Simulation summary

Crystal & Symmetry & Functional & Remark & Energy of formation [eV per atom] \\
\hline
zirconium molybdenum germanide ZrMoGe & Pnma, No. 62 & MACE-MPA-0 (machine-learned potential) & - & -0.6 \\
CrPd8 & I4/mmm & HSE06 & not the ground state; doubtful: it includes the strain energy of another functional's geometry & -0.1 \\
Y$_{5}$La$_{3}$Ge$_{3}$Se$_{5}$ & Cm, No. 8 & BEEF-vdW & doubtful: it includes the strain energy of another functional's geometry & -1.5 \\
Zr$_{2}$HfSTe$_{5}$ & Cm, No. 8 & optB88-vdW & doubtful: it includes the strain energy of another functional's geometry & -1.1 \\
Ti-Fe-Pt compound Ti$_{2}$Fe$_{3}$Pt$_{4}$ & C2/m, No. 12 & r2SCAN & - & -0.6 \\
silver copper tin telluride AgCuSnTe$_{3}$ & P2$_{1}$/m, No. 11 & r2SCAN & doubtful: it includes the strain energy of another functional's geometry & -0.1 \\
yttrium molybdenum tungsten sulfide Y$_{5}$MoWS$_{12}$ & C2, No. 5 & PET-OMat-S (machine-learned potential) & - & -1.5 \\
ordered Ca$_{5}$N$_{2}$Se$_{1.5}$S$_{0.5}$ & P1, No. 1 & HSE06 & - & -1.3 \\
ordered BeHg$_{0.5}$Zn$_{0.5}$Se$_{0.5}$Te$_{1.5}$ & Pmm2, No. 25 & PET-MAD-S 1.6 (machine-learned potential) & - & -0.5 \\
tantalum molybdenum boride TaMo$_{2}$B$_{2}$ & P4/mbm, No. 127 & LDA & doubtful: it includes the strain energy of another functional's geometry & -0.5 \\
In$_{3}$As$_{2}$Sb & Cmc2$_{1}$, No. 36 & r2SCAN+D3(BJ) & - & -0.3 \\
In$_{2}$ZnCu$_{2}$Se$_{4}$S & Cm, No. 8 & MACE-MPA-0 (machine-learned potential) & - & -0.5 \\
Sc6CuAuAl4 & I4/mmm & WC & doubtful: it includes the strain energy of another functional's geometry & -0.5 \\
K2VCl3F & Immm & r2SCAN+rVV10 & not the ground state; doubtful: it includes the strain energy of another functional's geometry & -2.3 \\
Al2TaNbO8 & Cm & HSE06 & - & -3.0 \\
MnCoFe2Pd6Ni6 & I4mm & r2SCAN & - & -0.1 \\